Computed values

YTaMo4 (space group F-43m) was studied in PW91, where its density of states within about 0.4 eV of the Fermi energy equals 0.626 states/eV per atom.
FeCoNi2B4 (space group Pm) was studied in r2SCAN (remark: doubtful: the average over energy may be far from the value at the Fermi level itself, and can even change the other way), where its density of states within about 0.4 eV of the Fermi energy equals 0.370 states/eV per atom.
Within PBEsol, the (10-10) surface of CoAl (space group P63/mmc) (7.0 Å film) (remark: doubtful: the cells may differ in a second way, such as a distortion that only some of them made, so their differences needn't come from the stated change) is found to have a density of states within about 0.4 eV of the Fermi energy of 0.939 states/eV per atom, a near-E_F spin polarization of -22.40 % and a largest atomic spin magnetic moment of 0.656 μB.
TaWS4 (space group P-6m2) was studied in vdW-DF-C09, where its density of states within about 0.4 eV of the Fermi energy equals 0.334 states/eV per atom.
The neutral P self-interstitial in P (space group Cmce) (48 atoms per supercell) was studied in r2SCAN, where its density of states within about 0.4 eV of the Fermi energy equals 0.110 states/eV per atom.
ordered Ta3Sn0.5Ge0.5 (space group Pm-3) was studied in r2SCAN (remark: doubtful), where its density of states within about 0.4 eV of the Fermi energy equals 0.831 states/eV per atom.
Within WC, rocksalt HfN (space group Fm-3m) is found to have a density of states within about 0.4 eV of the Fermi energy of 0.291 states/eV per atom.
A Br substitutional on Se in ordered Hf0.5Ti0.5SeTe (space group P2/m) (1 of 8 replaced) was studied in PBE+D3(BJ), where its density of states within about 0.4 eV of the Fermi energy equals 0.357 states/eV per atom.
Within r2SCAN, Na (space group Pm-3n) is found to have a density of states within about 0.4 eV of the Fermi energy of 0.453 states/eV per atom.
Within PBEsol, the neutral vanadium vacancy (site 1 of 2) in ordered Hf0.5Ti0.5VO4 (space group Cmm2) (24 atoms per supercell) is found to have a density of states within about 0.4 eV of the Fermi energy of 0.344 states/eV per atom and a net spin magnetic moment per cell of 0.018 μB.
Fe6Sn3Si2Ge (space group P-6m2) was studied in PBE, where its density of states within about 0.4 eV of the Fermi energy equals 0.869 states/eV per atom, its near-E_F spin polarization equals -50.04 % and its largest atomic spin magnetic moment equals 1.401 μB.
Within LDA, a Sb substitutional on Si (site 2 of 3) in V2Si3C5 (space group P3m1) (1 of 12 replaced) is found to have a density of states within about 0.4 eV of the Fermi energy of 0.407 states/eV per atom, a net spin magnetic moment per cell of 0.000 μB and a largest atomic spin magnetic moment of 0.000 μB.
MoNiCuAl (space group Pmmm) was studied in PBE, where its density of states within about 0.4 eV of the Fermi energy equals 0.960 states/eV per atom.
Within PBE, ZrTiAl2Sb2 (space group F222) is found to have a density of states within about 0.4 eV of the Fermi energy of 0.468 states/eV per atom.
Within LDA, ordered Hf0.75Ti0.25N (space group Pm-3m) is found to have a density of states within about 0.4 eV of the Fermi energy of 0.372 states/eV per atom.
ordered TaWGe1.5Si2.5 (space group Pm) was studied in r2SCAN, where its density of states within about 0.4 eV of the Fermi energy equals 0.240 states/eV per atom.
Within PBE, ordered Sn0.25Ge0.625Si0.125 (space group R3m) is found to have a density of states within about 0.4 eV of the Fermi energy of 0.094 states/eV per atom.
Within PBEsol, Nb at a substitutional site in bcc Fe (space group Im-3m) (1 of 32 replaced) is found to have a density of states within about 0.4 eV of the Fermi energy of 0.879 states/eV per atom, a near-E_F spin polarization of 28.07 %, a net spin magnetic moment per cell of 65.17 μB and a largest atomic spin magnetic moment of 2.295 μB.
Within r2SCAN+D3(BJ), the neutral Cl self-interstitial in ZrCl3 (space group P6_3/mcm) (24 atoms per supercell) (remark: doubtful) is found to have a density of states within about 0.4 eV of the Fermi energy of 0.094 states/eV per atom.
Ti2WN3 (space group C2/m) was studied in TPSS, where its density of states within about 0.4 eV of the Fermi energy equals 0.460 states/eV per atom.
Bi substituting for Ti in TiMoS2Se2 (space group P3m1) (1 in 4) was studied in GFN1-xTB (tight binding) (remark: doubtful: it relaxed to a cell whose proportions differ from the given one's by over 8%), where its density of states within about 0.4 eV of the Fermi energy equals 0.556 states/eV per atom.
A Hg substitutional on Al in GaAlNAs (space group R3m) (1 of 7 replaced) was studied in r2SCAN, where its density of states within about 0.4 eV of the Fermi energy equals 0.118 states/eV per atom.
HfNbSiGeO8 (space group I-4m2) was studied in vdW-DF-C09, where its density of states within about 0.4 eV of the Fermi energy equals 0.330 states/eV per atom.
Within r2SCAN, trigonal BaSi2 (space group P-3m1) is found to have a density of states within about 0.4 eV of the Fermi energy of 0.307 states/eV per atom.
A Pd substitutional on Ag in AgAl (space group P-6m2) (with 8.33% palladium) was studied in PBE, where its density of states within about 0.4 eV of the Fermi energy equals 0.257 states/eV per atom.
Within r2SCAN+rVV10, WReS3Se (space group P3m1) is found to have a density of states within about 0.4 eV of the Fermi energy of 0.361 states/eV per atom.
Within PBE, ordered Mo0.5W0.5Si2 (space group P4/nmm) (remark: doubtful) is found to have a density of states within about 0.4 eV of the Fermi energy of 0.124 states/eV per atom.
Within r2SCAN, the neutral Mo vacancy in TaMoS4 (space group P-6m2) (24 atoms per supercell) (remark: doubtful) is found to have a density of states within about 0.4 eV of the Fermi energy of 0.653 states/eV per atom.
Within PBEsol, an O substitutional on N (site 1 of 2) in HfZr2N3 (space group C2/m) (with 16.7% oxygen) is found to have a density of states within about 0.4 eV of the Fermi energy of 0.336 states/eV per atom.
Within PBE, the neutral Si self-interstitial in TaSiC2 (space group P3m1) (36 atoms per supercell) is found to have a density of states within about 0.4 eV of the Fermi energy of 0.274 states/eV per atom.
Within optB86b-vdW, a Ge substitutional on Sn in Ti2CSn MAX phase ((0001) biaxial strain ε_∥ = +1.6% (ordered-cell indexing), 1 of 8 sublattice sites) is found to have a density of states within about 0.4 eV of the Fermi energy of 0.498 states/eV per atom.
NbMoSe3Te (space group P3m1) was studied in LAK, where its density of states within about 0.4 eV of the Fermi energy equals 0.408 states/eV per atom.